Simulation summary

HSE06 predicts that Cd substituting for Sc in wolframite-type ScTaO4 (P2/c) (1 in 4) (remark: doubtful: the run may have ended in a false, metastable or unconverged electronic or spin state) has a substitution energy E_sub of 9.38 eV.
HSE06 gives Cu incorporated on the Au sublattice (Cu_Au) in AuCaGa6 (P4/mmm) (1-in-4 replacement) a mean density of states in a window of roughly ±0.4 eV centred on E_F of 0.244 states/eV per atom.